First-principles data

r2SCAN meta-GGA run on Hf (hafnium metal) (P6_3/mmc), Te_Hf at the (0001) I2 stacking fault finished: nearest-neighbour distance of Te at the site closest to the fault plane = 3.14 Å, shortest bond length of Te in the bulk-like region away from the fault = 3.14 Å, relaxation volume far from the fault = -2.5 Å³